Simulation summary

Crystal, Space group, Method, Remark, Result, experimental value
A15 V3Al, -, hybrid DFT (HSE06), -, calculated bandgap 0.00 eV, "band gap = 0 eV (A15, a metal, no gap)"
MgCoO2, No. 123, DFT (PBEsol), not the ground state; without LO-TO splitting, ω_max(Γ) 489 cm^-1, -